The etch step (*Si)2(*SiCl)SiCl + Cl(g) → Si-Cl-Si, with the radical bridging the two atoms whose bond has parted (Cl• breaking the Si-Si dimer bond; doped with As; As in place of a subsurface Si, two bonds from the site) on Cl-Si(100) surface (2×1, 1 Cl on each dimer atom) (1.18 nm² supercell) was studied in HSE06-D3(BJ)//r2SCAN+rVV10 (remark: for very heavy doping, and the dopant's effect is uncertain by about 0.1 eV; its electronic state is in doubt; its k-points omit Γ, so the gap may be too wide), where its calculated gap of the thin slab with its surface states (after the step, with any gaseous product gone) equals 0.16 eV, its highest occupied level of the slab (after the step, with any gaseous product gone, relative to vacuum) equals -4.30 eV and its lowest unoccupied level of the slab (after the step, with any gaseous product gone, relative to vacuum) equals -4.13 eV.

A B atom occupying a Zn lattice site in Zn$_{4}$SeS$_{3}$ [P-43m, #215] (alloy with ordered site occupancies) was studied in hybrid DFT (HSE06) (remark: a charge may not be stable; this method missed its lab check), where its lowest stable charge equals -1 e.